First-principles data

rev-vdW-DF2//r2SCAN+rVV10 predicts that the reaction BuPO3H2 → O2P(OH)Bu* + H* (by O-H scission, opening one of the surface's Si-O bonds; BuPO3H2 = butylphosphonic acid) on model SiOCH: methylated a-SiO$_{2}$, 2.8 Si-CH$_{3}$ nm⁻², 1.4 OH nm⁻² (slab cell with a surface area of 1.45 nm²) (remark: not checked against measurements; one patch of a glass that a learned potential made; the slab may have a lower form) has a reaction energy to the adsorbed products, relative to the separated reactants of -0.54 eV.

r2SCAN+rVV10//rev-vdW-DF2 gives chain-C6 adsorbed on Rh(111) (chain-C6: a chain of bare carbon atoms) (remark: the same calculation in rev-vdW-DF2 missed its lab check; the slab's lower magnetic state isn't used) a formation energy with CH$_{4}$(g) and H$_{2}$(g) as reference states of 10.85 eV.

optB88-vdW on rev-vdW-DF2 geometries predicts that an ordered monolayer of the phosphonic acid C8H19O3P (R-PO(OH)2 → RPO3H* + ½ H2, R = octyl) on bare TiN(100) surface (areal density 3.2 nm⁻², 2-molecule supercell) (remark: not checked against measurements; noisy by about 0.05 eV) has a work function of the bare surface of 3.19 eV.

DFT-LDA predicts that HfO$_{2}$ in the polar orthorhombic Pca2_1 structure doped with Sn at 3.12% of cation sites and containing uncompensated O vacancies at 1.56% of O sites (at zero stress, one Hf$_{31}$SnO$_{63}$ SQS realization, spatially uniform switching, roles of polar and spacer layers exchanged) (remark: the same calculation in r2SCAN+rVV10 missed its lab check; another path to the same state is lower; real films switch at far lower fields) has a homogeneous-switching coercive field from the path's steepest slope, forward of 20.9 MV/cm and a backward intrinsic coercive field (maximum-slope estimate from the switching path) of 18.0 MV/cm.

PBE0-D3(BJ)/SMD//B3LYP-D4 gives Si–Si bond rupture in aqueous medium with HF$_{2}$⁻ as the etching species (silicon represented by the cluster Si(OH)$_{3}$–SiH$_{2}$OH) (3 additional explicit water molecules, 1 M etchant, associative mechanism) (remark: this method missed its lab check) a Gibbs free energy barrier at 25 °C (largest rise from the reactants or any preceding minimum) of 67.7 kJ/mol and a decadic logarithm of the Eyring–Polanyi rate per bond in s⁻¹ at 25 °C with etchant at 1 mol dm⁻³ of 0.9.

HSE gives O vacancy in amorphous HfO$_{2}$ stack with Pt(111) electrodes (2.1 Å from the outermost atomic plane of the electrode at interface 2, coordinated by 2 Hf and 1 Pt, 9.9×10¹³ cm⁻²) (remark: one site in one model; run without spin; not checked against measurements) an E$_{form}$ (E$_{F}$ = electrode Fermi level, μ referenced to molecular O$_{2}$) of 1.50 eV, a ΔE(O at this site → O interstitial inside the metal electrode), negative if downhill of 2.46 eV and a ΔE(O: this site → nearer interface), negative if favorable of 0.31 eV.

r2SCAN + spin-orbit coupling + Boltzmann transport with a constant relaxation time gives Lu$_{5}$Tl$_{3}$ (P6$_{3}$/mcm, hexagonal) (r2SCAN-optimized geometry) (remark: the same calculation in r2SCAN missed its lab check on Hall coefficients for a constant mean free path; the mean Hall coefficient's sign depends on the scattering that is assumed) an ordinary Hall effect (OHE) coefficient in a weak a-axis magnetic field at 295 K (negative for electrons) of -12.4 ×10⁻¹⁰ m³/C, an ordinary weak-field Hall coefficient at 295 K with the field along the c axis (negative for electron-like carriers) of -10.1 ×10⁻¹⁰ m³/C and a direction-averaged ordinary low-field Hall coefficient R$_{H}$ at 295 K (negative for electrons) of -11.6 ×10⁻¹⁰ m³/C.

ωB97M-V//ωB97X-D3(BJ) gives the gas-phase dissociative electron attachment e⁻ + WO2(OH) → WO(OH) + O⁻ (remark: not checked against measurements) an E$_{th}$ (thermochemical, 0 K) of 5.64 eV.

r2SCAN+rVV10//rev-vdW-DF2 gives the elementary step RuCl4* + AlCl3* → AlCl4* + RuCl3* on Al-terminated RuAl(100) (remark: this method puts whole depositions too far uphill; a bond is so stretched that an adsorbate may be little more than its pieces) a reaction energy at infinite separation of the adsorbed species of -0.10 eV.

r2SCAN+rVV10//rev-vdW-DF2 predicts that the reaction CH$_{3}$CH(CH$_{3}$)N* + O* → CH$_{3}$C(CH$_{3}$)N* + OH* on the Ni(111) surface (remark: not checked against measurements) has a reaction energy at infinite separation of the adsorbed species of -0.15 eV.

RPBE on r2SCAN+rVV10 geometries predicts that an MFM capacitor at 0 V (ferroelectric: Pca21 Hf$_{0.5}$Zr$_{0.5}$O$_{2}$ (001), both electrodes: Si-terminated CoSi$_{2}$ (001)) (8 cation planes thick, ordered alloy, fluorite-type CoSi2 strained to fit the film, abrupt single-domain model, polarization counted from cubic fluorite, with 1 O removed for each outermost cation at its top interface, polarized away from the top interface) (remark: not checked against measurements; the electrode is strained by up to 5.1%) has an n-type Schottky barrier shift at the top interface with respect to the stoichiometric case of -0.03 eV.

r2SCAN-D4//ωB97X-D3(BJ) gives the abstraction BBr$_{3}$(g) + SiCl$_{3}$(g) → BBr$_{2}$(g) + SiBrCl$_{3}$(g) a H(products) − H(reactants) at 298 K of 29.7 kJ/mol.

r²SCAN predicts that the 11 O atoms (those within 4 Å of the defect) at an O vacancy (charge 0; the missing O was bonded to 2 In and 1 Ga; nearest metals In at 1.5 Å, In at 2.0 Å, Ga at 2.9 Å, Ga at 3.2 Å and In at 3.2 Å) in low-density amorphous structure of InGaZnO$_{4}$ at 5.53 grams per cubic centimetre (remark: not checked against measurements; a learned potential made the glass) has an average initial-state O 1s core-level binding energy shift relative to the same atoms in the defect-free structure of -0.03 eV.

r2SCAN+rVV10 gives the band of the antisymmetric C-H stretch of CH3 bonded to N (the lower in wavenumber of 2 such; 9 modes per cell) at the reacting site after the step Ge-H* + Hf(NMe2)4 → Ge-Hf(NMe2)3* + HNMe2 on (2×1)-reconstructed Ge(100) surface with each dimer atom capped by a single H (A$_{cell}$ = 1.3 nm²) (remark: the product may have lower forms) a harmonic wavenumber of the lowest mode in the band of 2976 cm^-1 and a maximum harmonic wavenumber among the band's modes of 3012 cm^-1.

GGA-PBEsol gives polar Pca2₁ HfO$_{2}$ containing Ba on 3.12% of cation sites together with compensating O-site vacancies on 1.56% of O sites ((111) film under -3% biaxial strain, one quasirandom Hf$_{31}$BaO$_{63}$ supercell, lowest of the unconstrained polarization-reversal paths found, 32 f.u. reversed) (remark: not checked against measurements) an energy barrier for polarization reversal of 21.2 meV per formula unit.

LAK on r2SCAN geometries predicts that an H atom (neighbours In at 1.80 Å (which has 4 O), In at 2.03 Å (4 O); nearest O at 2.66 and 2.68 Å) at an O vacancy holding one H (charge +1; as H on metal; the missing O was bonded to 4 In; nearest metals In at 2.0 Å, In at 2.1 Å, In at 2.2 Å, In at 2.8 Å and In at 3.7 Å) in amorphous In-Ga-Zn oxide (In:Ga:Zn = 4:1:1) (remark: such values missed their lab check, which had only other elements; a learned potential made the glass) has a NQCC C_Q for ²H of 0.053 MHz and an electric field gradient asymmetry parameter of 0.38.